Simulation summary

SevenNet-l3i5 (machine-learned potential) gives tetragonal CN3TaTi3 (P4/mmm) an elastic stiffness coefficient c44 of 112.4 GPa, a Poisson's ratio (Hill) of 0.284, a longitudinal sound velocity vl (polycrystalline) of 7.617 km/s, a transverse sound velocity vt of the polycrystalline aggregate of 4.184 km/s and a ΘD (elastic) of 643.0 K. PBEsol predicts that tetragonal B2CTe (I-42d) has an elastic stiffness coefficient c44 of 174.8 GPa, a Poisson's ratio (Hill) of 0.175, a longitudinal sound velocity vl (polycrystalline) of 7.871 km/s, a transverse sound velocity vt of the polycrystalline aggregate of 4.940 km/s and a ΘD (elastic) of 720.8 K. Stillinger-Weber (force field) gives Zn8SeTe7 (P3m1) an elastic stiffness coefficient c44 of 21.09 GPa, a Poisson's ratio (Hill) of 0.325, a longitudinal sound velocity vl (polycrystalline) of 3.915 km/s, a transverse sound velocity vt of the polycrystalline aggregate of 1.992 km/s and a ΘD (elastic) of 219.9 K. PET-OMAD-S (machine-learned potential) gives rhombohedral C4CaMg3N8 (R-3m) an elastic stiffness coefficient c44 of 6.52 GPa, a maximum zone-centre vibrational frequency of the computational cell of 2102 cm^-1, an alloy formation enthalpy from the R-3m parent compounds MgCN2 and CaCN2 of 16.70 meV/atom and a Poisson's ratio (Hill) of 0.373. rev-vdW-DF2 predicts that cubic InPdSn (F-43m) has an elastic stiffness coefficient c44 of 25.96 GPa, a Poisson's ratio (Hill) of 0.356, a longitudinal sound velocity vl (polycrystalline) of 3.699 km/s, a transverse sound velocity vt of the polycrystalline aggregate of 1.748 km/s and a ΘD (elastic) of 207.7 K. HSE06 gives Cs2AgF5 (P4/mmm) an elastic stiffness coefficient c44 of 5.00 GPa, a Poisson's ratio (Hill) of 0.301, a longitudinal sound velocity vl (polycrystalline) of 2.515 km/s, a transverse sound velocity vt of the polycrystalline aggregate of 1.341 km/s and a ΘD (elastic) of 156.0 K. PET-OMAD-S (machine-learned potential) predicts that Cs2LiRhBr6 (P-3m1) has an elastic stiffness coefficient c44 of 2.11 GPa, a maximum zone-centre vibrational frequency of the computational cell of 293.3 cm^-1, a Poisson's ratio (Hill) of 0.295, a longitudinal sound velocity vl (polycrystalline) of 1.991 km/s, a transverse sound velocity vt of the polycrystalline aggregate of 1.074 km/s and a ΘD (elastic) of 114.3 K. SevenNet-l3i5 (machine-learned potential) gives tetragonal Bi2CdCs2Sr (P-4m2) an elastic stiffness coefficient c44 of 2.52 GPa, a Poisson's ratio (Hill) of 0.328, a longitudinal sound velocity vl (polycrystalline) of 1.581 km/s, a transverse sound velocity vt of the polycrystalline aggregate of 0.801 km/s and a ΘD (elastic) of 75.30 K. PET-OMAD-S (machine-learned potential) gives tetragonal AgBaGe2Mg (I-4m2) an elastic stiffness coefficient c44 of 44.63 GPa, a Poisson's ratio (Hill) of 0.229, a longitudinal sound velocity vl (polycrystalline) of 4.114 km/s, a transverse sound velocity vt of the polycrystalline aggregate of 2.440 km/s and a ΘD (elastic) of 283.4 K. PET-OMat-S (machine-learned potential) gives Ba2HfS2Se2 (I4/mmm) an elastic stiffness coefficient c44 of 18.06 GPa, a Poisson's ratio (Hill) of 0.279, a longitudinal sound velocity vl (polycrystalline) of 4.015 km/s, a transverse sound velocity vt of the polycrystalline aggregate of 2.222 km/s and a ΘD (elastic) of 239.2 K. PET-MAD-S 1.6 (machine-learned potential) gives tetragonal C3N3TaTi5 (P4mm) an elastic stiffness coefficient c44 of 147.6 GPa, a Poisson's ratio (Hill) of 0.226, a longitudinal sound velocity vl (polycrystalline) of 8.468 km/s, a transverse sound velocity vt of the polycrystalline aggregate of 5.038 km/s and a ΘD (elastic) of 769.2 K. PET-MAD-S 1.6 (machine-learned potential) gives tetragonal BaGa6 (P4/mmm) an elastic stiffness coefficient c44 of 20.83 GPa, a Poisson's ratio (Hill) of 0.268, a longitudinal sound velocity vl (polycrystalline) of 3.788 km/s, a transverse sound velocity vt of the polycrystalline aggregate of 2.132 km/s and a ΘD (elastic) of 251.7 K.